Ag5Zn4Sn (P4/mmm) | r2SCAN | Ag 4d projected DOS at the Fermi level (states/eV per Ag atom): 0.037 | Zn 3d projected DOS at the Fermi level (states/eV per Zn atom): 0.004 | Sn 5s projected DOS at the Fermi level (states/eV per Sn atom): 0.077 | Sn 5p projected DOS at the Fermi level (states/eV per Sn atom): 0.34
Mn3FeRh2As3 (Amm2) | r2SCAN | Mn 3d projected DOS at the Fermi level (states/eV per Mn atom): 0.37 | Fe 3d projected DOS at the Fermi level (states/eV per Fe atom): 0.83 | Rh 4d projected DOS at the Fermi level (states/eV per Rh atom): 0.53 | As 4s projected DOS at the Fermi level (states/eV per As atom): 0.022 | As 4p projected DOS at the Fermi level (states/eV per As atom): 0.22